First-principles data

| crystal | space group | case | theory | result |
|---|---|---|---|---|
| monoclinic SiO2 (silicon(IV) oxide) | #14 | biaxial ε_∥ = -1.6%, (001) plane | DFT-r2SCAN | d_max from Si to its first coordination shell 1.614 angstrom |
| GeSi2 | Imma | -1% biaxial strain in the (001) plane | DFT-PBEsol | d_max from Si to its first coordination shell 2.389 angstrom; perpendicular strain ε_⊥ along the (001) normal 0.775 % |
| orthorhombic CGeSi2 | #31 | -1.2% [010] uniaxial strain | DFT-r2SCAN | d_max from Si to its first coordination shell 2.018 angstrom; average lateral strain 0.512 % |
| orthorhombic ordered Ge0.75Si0.25 | #51 | biaxial ε_∥ = -3%, (010) plane | DFT-r2SCAN | d_max from Si to its first coordination shell 2.391 angstrom; perpendicular strain ε_⊥ along the (010) normal 1.506 % |
| orthorhombic GeSi2Sn3 | #44 | - | DFT-HSE06 | d_max from Si to its first coordination shell 2.609 angstrom |
| triclinic ordered MgSi0.75Ge0.25N2 | #1 | +2.4% [010] uniaxial strain | DFT-r2SCAN | d_max from Si to its first coordination shell 1.782 angstrom; average lateral strain -0.613 % |
| orthorhombic CSi7 | #25 | -0.8% [100] uniaxial strain | DFT-r2SCAN | d_max from Si to its first coordination shell 2.403 angstrom; average lateral strain 0.132 % |
| monoclinic ordered Ge0.625Si0.375 | #6 | biaxial ε_∥ = +1.2%, (001) plane | DFT-r2SCAN | d_max from Si to its first coordination shell 2.442 angstrom; perpendicular strain ε_⊥ along the (001) normal -0.451 % |
| orthorhombic ordered Sn0.25Si0.25Ge0.5 | #25 | - | DFT-r2SCAN | d_max from Si to its first coordination shell 2.576 angstrom |
| sinoite (disilicon dinitride oxide) | - | biaxial ε_∥ = -1.6%, (100) plane | DFT-r2SCAN | d_max from Si to its first coordination shell 1.720 angstrom; perpendicular strain ε_⊥ along the (100) normal 0.595 % |
| orthorhombic RuSi2Zr2 | #71 | -1% [001] uniaxial strain | DFT-r2SCAN | d_max from Si to its first coordination shell 2.420 angstrom; average lateral strain 0.202 % |
| GeSi3C6 | Cm | at 10 GPa | DFT-r2SCAN | d_max from Si to its first coordination shell 1.917 angstrom; volume strain ε_V -4.218 % |